Task: estimate the r²SCAN result for the 151Eu Mössbauer spectrum of LaEuH5 [I41md].
Answer: Eu Mössbauer shift δ (w.r.t. EuF3) -9.2 mm/s, quadrupole coupling eQV_zz at the Eu site 1.10 mm/s, electric field gradient V_zz at Eu 0.88 ×10²¹ V/m² and EFG asymmetry (Eu) 0.82

Q: What does r²SCAN give for Eu-151 Mossbauer data on EuLi2GeSe2S2 [C2]?
A: The Eu Mössbauer shift δ (w.r.t. EuF3) is -13.4 mm/s, the quadrupole coupling eQV_zz at the Eu site is -3.69 mm/s, the electric field gradient V_zz at Eu is -2.93 ×10²¹ V/m² and the EFG asymmetry (Eu) is 0.57.

Q: What does r²SCAN give for Eu-151 Mossbauer data on CuEuNdS3 [Pnma]?
A: The Eu Mössbauer shift δ (w.r.t. EuF3) is -11.9 mm/s, the quadrupole coupling eQV_zz at the Eu site is -4.59 mm/s, the electric field gradient V_zz at Eu is -3.66 ×10²¹ V/m² and the EFG asymmetry (Eu) is 0.35.

Q: What does r²SCAN give for the 151Eu Mössbauer spectrum of EuAuAl [Pnma]?
A: The Eu Mössbauer shift δ (w.r.t. EuF3) is -7.1 mm/s, the quadrupole coupling eQV_zz at the Eu site is 12.42 mm/s, the electric field gradient V_zz at Eu is 9.89 ×10²¹ V/m² and the EFG asymmetry (Eu) is 0.36.

Q: What does r²SCAN give for Eu-151 Mossbauer data on Eu2MgB2O6 [C2/m]?
A: The Eu Mössbauer shift δ (w.r.t. EuF3) is -13.6 mm/s, the quadrupole coupling eQV_zz at the Eu site is 14.75 mm/s, the electric field gradient V_zz at Eu is 11.7 ×10²¹ V/m² and the EFG asymmetry (Eu) is 0.04.

Q: What does r²SCAN give for the 151Eu Mössbauer spectrum of EuYSi2O7 [C2]?
A: The Eu Mössbauer shift δ (w.r.t. EuF3) is 1.9 mm/s.

Task: estimate the r²SCAN+rVV10 result for the 151Eu Mössbauer spectrum of Eu3PbN [Pm-3m].
Answer: Eu Mössbauer shift δ (w.r.t. EuF3) -6.0 mm/s, quadrupole coupling eQV_zz at the Eu site -35.73 mm/s, electric field gradient V_zz at Eu -28.4 ×10²¹ V/m² and EFG asymmetry (Eu) 0.00

Q: What does r²SCAN give for the 151Eu Mössbauer spectrum of Eu(HF)(BF4)2F [P21/m]?
A: The Eu Mössbauer shift δ (w.r.t. EuF3) is 1.3 mm/s.

Task: estimate the r²SCAN result for Eu-151 Mossbauer data on EuBN2 [R-3c].
Answer: Eu Mössbauer shift δ (w.r.t. EuF3) -1.7 mm/s

Q: What does r²SCAN give for Eu-151 Mossbauer data on hexagonal europium hydroxide?
A: The Eu Mössbauer shift δ (w.r.t. EuF3) is 1.6 mm/s.

Q: What does r²SCAN+rVV10 give for Eu-151 Mossbauer data on EuTl2Cl8 [P2/c]?
A: The Eu Mössbauer shift δ (w.r.t. EuF3) is -9.6 mm/s, the quadrupole coupling eQV_zz at the Eu site is -5.31 mm/s, the electric field gradient V_zz at Eu is -4.23 ×10²¹ V/m² and the EFG asymmetry (Eu) is 0.64.

Q: What does r²SCAN give for Eu-151 Mossbauer data on SnPtEu [Pnma]?
A: The Eu Mössbauer shift δ (w.r.t. EuF3) is -7.5 mm/s, the quadrupole coupling eQV_zz at the Eu site is 7.99 mm/s, the electric field gradient V_zz at Eu is 6.35 ×10²¹ V/m² and the EFG asymmetry (Eu) is 0.27.

Q: What does r²SCAN give for Eu-151 Mossbauer data on Ga4EuBaO8 [Imm2]?
A: The Eu Mössbauer shift δ (w.r.t. EuF3) is -11.2 mm/s, the quadrupole coupling eQV_zz at the Eu site is -15.48 mm/s, the electric field gradient V_zz at Eu is -12.3 ×10²¹ V/m² and the EFG asymmetry (Eu) is 0.56.

Task: estimate the r²SCAN+rVV10 result for Eu-151 Mossbauer data on EuN2H6Br2 [C2/m].
Answer: Eu Mössbauer shift δ (w.r.t. EuF3) -13.4 mm/s, quadrupole coupling eQV_zz at the Eu site -20.97 mm/s, electric field gradient V_zz at Eu -16.7 ×10²¹ V/m² and EFG asymmetry (Eu) 0.27

Q: What does r²SCAN give for the 151Eu Mössbauer spectrum of EuGaAl3 [I4mm]?
A: The Eu Mössbauer shift δ (w.r.t. EuF3) is -9.7 mm/s, the quadrupole coupling eQV_zz at the Eu site is 4.71 mm/s, the electric field gradient V_zz at Eu is 3.75 ×10²¹ V/m² and the EFG asymmetry (Eu) is 0.00.

Q: What does r²SCAN give for Eu-151 Mossbauer data on InEu [P4/mmm]?
A: The Eu Mössbauer shift δ (w.r.t. EuF3) is -8.3 mm/s, the quadrupole coupling eQV_zz at the Eu site is 1.59 mm/s, the electric field gradient V_zz at Eu is 1.27 ×10²¹ V/m² and the EFG asymmetry (Eu) is 0.00.

Q: What does r²SCAN give for Eu-151 Mossbauer data on Eu2RbF7 [Cmmm]?
A: The Eu Mössbauer shift δ (w.r.t. EuF3) is 2.3 mm/s.

Q: What does r²SCAN+rVV10 give for the 151Eu Mössbauer spectrum of TlEuS2 [R-3m]?
A: The Eu Mössbauer shift δ (w.r.t. EuF3) is -3.1 mm/s.

Task: estimate the r²SCAN result for Eu-151 Mossbauer data on Mg2AcEu [P4/mmm].
Answer: Eu Mössbauer shift δ (w.r.t. EuF3) -7.3 mm/s, quadrupole coupling eQV_zz at the Eu site 0.77 mm/s, electric field gradient V_zz at Eu 0.61 ×10²¹ V/m² and EFG asymmetry (Eu) 0.00

Task: estimate the r²SCAN result for Eu-151 Mossbauer data on EuFrO2 [P63/mmc].
Answer: Eu Mössbauer shift δ (w.r.t. EuF3) 0.7 mm/s

Task: estimate the r²SCAN result for the 151Eu Mössbauer spectrum of EuMo6Se8 [R-3].
Answer: Eu Mössbauer shift δ (w.r.t. EuF3) -11.0 mm/s, quadrupole coupling eQV_zz at the Eu site -14.30 mm/s, electric field gradient V_zz at Eu -11.4 ×10²¹ V/m² and EFG asymmetry (Eu) 0.14

Q: What does r²SCAN give for the 151Eu Mössbauer spectrum of EuThGe2O7 [C2]?
A: The Eu Mössbauer shift δ (w.r.t. EuF3) is -13.1 mm/s, the quadrupole coupling eQV_zz at the Eu site is 24.52 mm/s, the electric field gradient V_zz at Eu is 19.5 ×10²¹ V/m² and the EFG asymmetry (Eu) is 0.65.

Task: estimate the r²SCAN+rVV10 result for the 151Eu Mössbauer spectrum of CH3EuO7S [P41].
Answer: Eu Mössbauer shift δ (w.r.t. EuF3) 0.4 mm/s

Q: What does r²SCAN give for Eu-151 Mossbauer data on SnEuBa [Pnma]?
A: The Eu Mössbauer shift δ (w.r.t. EuF3) is -8.6 mm/s, the quadrupole coupling eQV_zz at the Eu site is 3.66 mm/s, the electric field gradient V_zz at Eu is 2.92 ×10²¹ V/m² and the EFG asymmetry (Eu) is 0.08.

Q: What does r²SCAN give for Eu-151 Mossbauer data on C15 Pt2Eu?
A: The Eu Mössbauer shift δ (w.r.t. EuF3) is -6.4 mm/s and the quadrupole coupling eQV_zz at the Eu site is 0.00 mm/s.

Q: What does r²SCAN give for Eu-151 Mossbauer data on Cu9Mg2Eu [P63/mmc]?
A: The Eu Mössbauer shift δ (w.r.t. EuF3) is -5.0 mm/s, the quadrupole coupling eQV_zz at the Eu site is 7.36 mm/s, the electric field gradient V_zz at Eu is 5.86 ×10²¹ V/m² and the EFG asymmetry (Eu) is 0.00.

Task: estimate the r²SCAN result for the 151Eu Mössbauer spectrum of Ca2EuSbO6 [Pc].
Answer: Eu Mössbauer shift δ (w.r.t. EuF3) 1.4 mm/s

Q: What does r²SCAN give for the 151Eu Mössbauer spectrum of EuS [Pm-3m]?
A: The Eu Mössbauer shift δ (w.r.t. EuF3) is -11.6 mm/s and the quadrupole coupling eQV_zz at the Eu site is 0.00 mm/s.

Task: estimate the r²SCAN+rVV10 result for the 151Eu Mössbauer spectrum of CsEuZnTe3 [Cmcm].
Answer: Eu Mössbauer shift δ (w.r.t. EuF3) -5.6 mm/s and quadrupole coupling eQV_zz at the Eu site -0.68 mm/s

Q: What does r²SCAN give for Eu-151 Mossbauer data on elpasolite EuKCs2F6?
A: The Eu Mössbauer shift δ (w.r.t. EuF3) is 2.5 mm/s.

Task: estimate the r²SCAN result for Eu-151 Mossbauer data on V2EuK3O8 [P21/m].
Answer: Eu Mössbauer shift δ (w.r.t. EuF3) 1.2 mm/s

Task: estimate the r²SCAN result for the 151Eu Mössbauer spectrum of Eu(OH)Cl [P63mc].
Answer: Eu Mössbauer shift δ (w.r.t. EuF3) -13.2 mm/s, quadrupole coupling eQV_zz at the Eu site 19.02 mm/s, electric field gradient V_zz at Eu 15.1 ×10²¹ V/m² and EFG asymmetry (Eu) 0.00